compound, space group, theory, remark, intrinsic carrier density at 300 K [cm^-3], intrinsic carrier density at 600 K [cm^-3], intrinsic carrier density at 900 K [cm^-3]
Ag₂BeSnTe₄, I-42m, r2SCAN + SOC, "The undoped crystal's own electrons and holes change the coefficient by 10 μV/K or more up to 10²⁰ per cm³ at 300 K, up to 10²⁰ at 600 K and up to 10²¹ at 900 K, and the second set's often at heavier doping and lower temperature too. Those values, of which some even have their sign reversed, hang on the overlap, and on giving electrons and holes the same relaxation time. r2SCAN can close a real gap", 6.1e+19, 9.5e+19, 1.5e+20